r2SCAN+SOC gives CaPbF₄ (space group P4/mmm) an energy of mixing from CaF2 and PbF2 in the Fm-3m structure of 20.48 meV/atom.